the reaction Al(CH3CH(CH2)CH3)2(N(CH3)2)* → Al(CH3CH(CH2)CH3)(N(CH3)2)* + CH3CH(CH2)CH3* on Al-terminated Al3Ti(110) was studied in rev-vdW-DF2 (remark: this method missed its lab check), where its energy barrier for the surface reaction from the adsorbed initial state equals 0.07 eV and its E$_{TS}$ relative to the gas-phase reactant equals -1.80 eV.
A substitutional zinc dopant adjacent to oxygen in an interstitial position in diamond cubic Si (Fd$\bar{3}$m, cubic) (charge -1, spin 1/2, about Cs symmetry, nucleus: Si with 4 Si at 2.35 to 2.36 Å, 7.27 Å from the atom with the most spin) was studied in PBEsol on HSE06 geometries (remark: the isotropic part lacks core polarization), where its isotropic hyperfine constant a(²⁹Si) equals -29.7 MHz and its ²⁹Si anisotropic hyperfine parameter b (with A∥ = a + 2b) equals -3.10 MHz.
Within PBEsol on HSE06 geometries, zirconium replacing silicon adjacent to a vacancy on the silicon sublattice in α-quartz SiO$_2$ (P3$_2$21, trigonal) (charge -1, spin 1/2, about C1 symmetry, nucleus: Si with 4 O at 1.61 to 1.62 Å, 4.15 Å from the atom with the most spin) (remark: the isotropic part lacks core polarization) is found to have an isotropic hyperfine constant a(²⁹Si) of -1.16 MHz and a ²⁹Si anisotropic hyperfine parameter b (with A∥ = a + 2b) of -0.28 MHz.
Within HSE06 on r2SCAN geometries, a Ga atom (bonded to 5 O; 2.60 Å from the defect) at interstitial H (charge +1; as a hydroxyl; nearest metals Ga at 2.5 Å, Ga at 2.6 Å, In at 2.9 Å, In at 3.3 Å and Zn at 3.5 Å) in non-crystalline In–Ga–Zn oxide with [In]:[Ga]:[Zn] = 1:3:2 (remark: such values missed their lab check; a learned potential made the glass) is found to have a ⁷¹Ga quadrupole coupling C_Q (eQV_zz/h) of 17.0 MHz.
Within HSE06 on r2SCAN geometries, an O atom (bonded to 1 In, 2 Ga and 1 Zn at 1.91 to 2.14 Å) in amorphous In-Ga-Zn oxide (In:Ga:Zn = 4:1:1) (defect-free, quenched sample 4) (remark: such values missed their lab check; a learned potential made the glass) is found to have a ¹⁷O NMR quadrupolar coupling parameter C_Q of 1.70 MHz.
Within PBEsol (partly with r2SCAN force constants) + T-matrix and Boltzmann transport, gold replacing silicon in beta-Si$_3$N$_4$ (off-centre Au configuration, q = -3, n$_{def}$ = 1 × 10^20 cm^-3, phonon–electron scattering omitted, directional avg.) (remark: the same calculation in r2SCAN missed its lab check on dopants that give free carriers; the defect's scattering is probably a little low; this method makes the pure crystal's conductivity far too high; a defect's relative effect may be much too large) is found to have a reduction in lattice thermal conductivity at 300 K of 79 %.
The removal of one surface atom as MgCl2(g) on initially bare MgO(100), after replacing 0.7 O per nm² by 2 Cl each (A = 1.41 nm² per surface cell) was studied in HSE06//r2SCAN+rVV10 (remark: not checked against measurements; an upper bound), where its ΔE$_{removal}$ at the most favorable site found, with any ligands drawn from the surface equals 5.12 eV.
Within transition-state theory on rev-vdW-DF2//r2SCAN+rVV10, the reaction Ru(tmm)(CO)3 → Ru(tmm)(CO)2* + CO (Ru(tmm)(CO)3 = tricarbonyl(trimethylenemethane)ruthenium) at a full inhibitor layer of acetic acid (bound by AcOH + OH* → C2H3O2* + H2O; 4.1 per nm²), less one molecule per cell, on non-crystalline TiO$_2$ with 4.1 surface OH groups per square nanometer (at a gas pressure of 10 Pa, in a 1.46 nm² simulation cell) (remark: not checked against measurements; from a constrained structure, not a true saddle; one patch of a glass that a learned potential made; with estimated vibrations) is found to have a log10 of the site-normalized net reaction rate in s⁻¹ at 150 °C, with competing channels neglected of -13.5, a log10 of the site-normalized net reaction rate in s⁻¹ at 250 °C, with competing channels neglected of -11.1 and a log10 of the site-normalized net reaction rate in s⁻¹ at 350 °C, with competing channels neglected of -9.4.
wurtzite Al0.67Sc0.33N with Ga on 8.33% of the cation sites ((0001) film at -2% biaxial strain, one quasi-random Al28Sc16Ga4N48 cell) was studied in r2SCAN+rVV10, where its effective coordination of Al atoms equals 4.0, its d$_{mean}$(Al), bond length equals 1.893 Å, its effective coordination of Sc atoms equals 4.0, its d$_{mean}$(Sc), bond length equals 2.057 Å, its effective coordination of Ga atoms equals 4.0 and its d$_{mean}$(Ga), bond length equals 1.945 Å.
Germanium replacing phosphorus in zinc blende InP (F$\bar{4}$3m, cubic) (most favourable atomic arrangement for each defect charge) was studied in DD-r2SCAN, where its one third of the trace of the isotropic elastic dipole tensor, Tr(P)/3, in the -1 charge state with the Fermi energy at the valence-band edge (positive if the defect expands the lattice) equals 2.9 eV.
Within r2SCAN+rVV10, the reaction O-H* + MoOF4 → O-MoOF3* + HF at a full inhibitor layer of (dimethylamino)trimethylsilane (bound by SiMe3(NMe2) + H* → SiC3H9* + C2H7N; 2.7 per nm²), less one molecule per cell, on amorphous Al2O3 with 7.2 OH per nm² (1.11 nm² cell) (remark: one patch of a glass that a learned potential made; the slab has a lower form) is found to have a H–F distance between the reacting atoms in the transition state of 1.22 Å, a Mo–O distance between the reacting atoms in the transition state of 1.94 Å, an O–H distance between the reacting atoms in the transition state of 1.16 Å and a Mo–F distance between the reacting atoms in the transition state of 2.20 Å.
Within ωB97M-V//ωB97X-D3(BJ), the gas-phase dissociative electron attachment e⁻ + Hf(OtBu)3 → Hf(OtBu)2⁻ + OtBu (remark: not checked against measurements) is found to have a thermochemical threshold at 0 K of 4.74 eV.
Al(OiPr)3 adsorbed on bare Cu(111) (molecular adsorption, coverage 0.67 nm⁻²) was studied in r2SCAN+rVV10, where its length of the shortest adsorbate-to-surface Al-Cu bond equals 2.39 Å, its length of the shortest adsorbate-to-surface O-Cu bond equals 2.09 Å, its largest adsorption-induced change in Al-O bond length equals 0.113 Å, its largest adsorption-induced change in C-O bond length equals 0.028 Å and its largest adsorption-induced change in C-H bond length equals 0.017 Å.
The reaction BuPO3H2 → O2P(OH)Bu* + H* (by O-H scission, on the surface's metal atoms; BuPO3H2 = butylphosphonic acid) on bare cubic TaN(100), distorted (slab cell with a surface area of 1.54 nm²) was studied in rev-vdW-DF2//r2SCAN+rVV10 (remark: r2SCAN+rVV10 missed its lab check on barriers; a structure isn't fully relaxed; its electronic state is in doubt; the ideal slab's distortion is peculiar to this cell), where its saddle-point energy relative to the isolated reactants equals -1.65 eV.
gaseous MoHF2⁻ (anion of: difluorohydridomolybdenum) was studied in ωB97M-V//ωB97X-D3(BJ), where its ground state multiplicity M equals 5.
Within r2SCAN on r2SCAN+rVV10 geometries, intact adsorbed CO on Ru(0001)-(2×2) with 0.25 ML of O in hcp sites (adsorbed at a surface density of 0.99 × 10¹⁴ per cm²) is found to have a work function after adsorption of 5.46 eV.